Calculated properties

Compound; Symmetry; System; Theory; Remark; Minimum resonant phonon-scattering frequency, sharp or broad, from the phase shifts δ(ω) [THz]
rhombohedral IGZO; R3m; Al(Zn) center, ordered approximant, net defect charge +1 e; HSE06 (partly with r²SCAN force constants) + T-matrix; "not checked against measurements; the defect's scattering is probably a little low; a charged defect's resonance can depend on the cell's size; the real, disordered material conducts heat much less well"; 4.5
ZB gallium(III) arsenide; -; Si(i) center, charge state +2; HSE06 (partly with r²SCAN force constants) + T-matrix; "not checked against measurements; the defect's scattering is probably a little low; a charged defect's resonance can depend on the cell's size; from a small supercell, whose images affect the defect strongly"; 3.8
4H-SiC; P63mc; W on C's site, 4H polytype, hexagonal (h) C site, charge +3, 1 unpaired electron, W relaxed off the site, like an interstitial beside a vacancy; PBEsol (partly with r²SCAN force constants) + T-matrix; "not checked against measurements; the defect's scattering is probably a little low; a charged defect's resonance can depend on the cell's size; leaves out scattering by the defect's spin or reorientation; from a small supercell, whose images affect the defect strongly"; 2.5
wurtzite BeO; P63mc; P on Be's site, charge +3; PBEsol (partly with r²SCAN force constants) + T-matrix; "not checked against measurements; the defect's scattering is probably a little low; a charged defect's resonance can depend on the cell's size; from a small supercell, whose images affect the defect strongly; the force constants are rough"; 8.0